Calculated properties

- CuKO [F-43m]: MACE-MPA-0 (machine-learned potential) (remark: without LO-TO splitting) top zone-centre optical mode 261 cm-1